According to DFT-r2SCAN, the Cl_O defect in melt-quenched amorphous InGaZnO₄ (quench rate: 3 K/ps) (remark: a learned potential made the glass; not checked against measurements; some of the neutral vacancies are shallow in r2SCAN, and may ionise in a larger cell) has a standard deviation over sites of the Fermi level, counted upwards from the conduction band minimum, at which the ion takes two electrons and parts into a neutral O vacancy and a distant ion (charge +1) of 0.24 eV.